Simulation summary

With HSE06, we obtain for ZrCaNa₂Se₄ [P2/m, no. 10] a calculated band gap of 1.4 eV. Calculations on ReCl₂F₆ [Pc, no. 7] with r2SCAN+rVV10 yield a nearest neighbours (Re–F) of 1.83 Å and a nearest neighbours (Cl–Cl) of 2.00 Å. Calculations on HgBiCl₃ [P1̄, no. 2] with r2SCAN+rVV10 yield a mean Bader charge (Bi) of 1.54 e, a mean Bader charge (Hg) of 0.28 e and a mean Bader charge (Cl) of -0.61 e. With r2SCAN+rVV10, we obtain for Sn₂Cu₂Ca₃P₄ [P3̄m1, no. 164] a nearest neighbours (Cu–P) of 2.30 Å, a nearest neighbours (Sn–P) of 2.69 Å and a nearest neighbours (Ca–P) of 2.92 Å. Calculations on Cu3SbSe4 [I-42m] with r2SCAN yield a mean Bader charge (Cu) of 0.44 e, a mean Bader charge (Sb) of 1.03 e and a mean Bader charge (Se) of -0.58 e. With r2SCAN, we obtain for BaAu6Sb4 [P-6] an electrons per atom (filled shells, Sb 5p) of 3.6 and a band centre from the Fermi level (filled shells, Sb 5p) of -3.63 eV. With r2SCAN, we obtain for Ga₃CuNi₄Y₂ [P4̄m2, no. 115] an absorption of a small sphere in water (400 to 700 nm) of 21 μm²/μm³ and an absorption of a small sphere in water (700 to 1350 nm) of 5.3 μm²/μm³. Calculations on Ga₂Ni₂ScLa [P3̄m1, no. 164] with r2SCAN yield a permittivity at 633 nm (ε1) of -3.4 and a permittivity at 633 nm (ε2) of 13. With r2SCAN, we obtain for Ti6CuGa5 [Cmmm] a resistivity times mean free path along worst axis of 19.1 ×10⁻¹⁶ Ω m² and a spin polarisation of current of 6 %. Calculations on ordered Hg₀.₂₅Cd₀.₇₅F₂ [Pm3̄m, no. 221] with r2SCAN yield a mean Bader basin volume (Hg) of 16.9 Å³, a mean Bader basin volume (Cd) of 13.8 Å³ and a mean Bader basin volume (F) of 12.7 Å³. Calculations on Ir₂Rh₄Ni₃ [C2/m, no. 12] with r2SCAN yield a plasma frequency of 4.74 eV, a rms Fermi velocity of 3.03 ×10⁵ m/s, a resistivity times mean free path of 7.47 ×10⁻¹⁶ Ω m², a lowest plasma frequency of 4.44 eV, a highest plasma frequency of 4.96 eV and a resistivity times mean free path along best axis of 6.83 ×10⁻¹⁶ Ω m². With r2SCAN+U, we obtain for VLuF₆ [C2/m, no. 12] an other spins edge below the valence band top of 2.67 eV and an other spins edge above the conduction band bottom of 1.24 eV. Calculations on ZnRh₈ [I4/mmm, no. 139] with r2SCAN yield a states at the Fermi level per eV per atom of its element (Rh 4d) of 1.32 and a states at the Fermi level per eV per atom of its element (Zn 3d) of 0.036. With r2SCAN, we obtain for Ce2Zn5Pb [Cmcm] an absorption of a small sphere in water (400 to 700 nm) of 14 μm²/μm³ and an absorption of a small sphere in water (700 to 1350 nm) of 4.9 μm²/μm³. Calculations on Nb4W3Mo4 [C2/m] with r2SCAN yield a mean Bader basin volume (Nb) of 14.6 Å³, a mean Bader basin volume (W) of 18.5 Å³ and a mean Bader basin volume (Mo) of 16.7 Å³. Calculations on pyrite-type RhS₂ with r2SCAN yield a states at the Fermi level of 0.55 per eV per atom. Calculations on CuScSi₂ [Cmcm, no. 63] with r2SCAN yield an absorption of a small sphere in water (400 to 700 nm) of 14 μm²/μm³ and an absorption of a small sphere in water (700 to 1350 nm) of 4.3 μm²/μm³. With r2SCAN+U, we obtain for Fe2ScOsO8 [Cmmm] a calculated band gap of 0.4 eV. With r2SCAN+rVV10, we obtain for Bi₂SnSe [P2₁/m, no. 11] an absorption of a small sphere in water (400 to 700 nm) of 16 μm²/μm³ and an absorption of a small sphere in water (700 to 1350 nm) of 3.8 μm²/μm³. Calculations on the 121Sb Mössbauer spectrum of Sn4BiSb5 [I4/mmm] with r2SCAN+rVV10 yield a mean isomer shift against InSb of -1.49 mm/s. With r2SCAN, we obtain for LaPd2Ga5 [Immm] an elastic constant (C44) of 33.9 GPa, an elastic constant (C55) of 34.2 GPa and an elastic constant (C66) of 54.2 GPa. Calculations on Zr5NbN6 [C2/m] with r2SCAN yield a states at the Fermi level per eV per atom of its element (Zr 4d) of 0.47, a states at the Fermi level per eV per atom of its element (Nb 4d) of 0.74 and a states at the Fermi level per eV per atom of its element (N 2p) of 0.11. Calculations on Zn₂CoHf₆ [P6̄2m, no. 189] with r2SCAN yield a field gradient Vzz (Co) of 10.1 ×10²¹ V/m², a field gradient's asymmetry (Co) of 0.00, a quadrupole coupling size (Co) of 102 MHz, a highest NQR line (Co) of 21.9 MHz, a field gradient Vzz (Zn) of 7.00 ×10²¹ V/m² and a field gradient's asymmetry (Zn) of 0.00. Calculations on Al₂Cd₃Si₃O₁₂ [Ia3̄d, no. 230] with r2SCAN yield a mean Bader basin volume (Cd) of 13.1 Å³, a mean Bader basin volume (Al) of 3.2 Å³, a mean Bader basin volume (Si) of 2.9 Å³ and a mean Bader basin volume (O) of 12.7 Å³.